DFT results

According to GGA-PBEsol, Y$_2$LaCaTe$_4$ (space group P4/mmm) has a mass density of 6.02 g/cc, a formation energy with respect to competing phases of 51 meV/atom and a total density of states (TDOS) at E$_F$ of 0.50 per eV per atom.
According to r²SCAN, Ga$_2$Ge$_2$Se (space group I4$_1$/amd) has a mass density of 5.09 g/cc, a formation energy with respect to competing phases of 18 meV/atom, a cohesive energy per atom of 3.46 eV/atom and a total density of states (TDOS) at E$_F$ of 0.01 per eV per atom.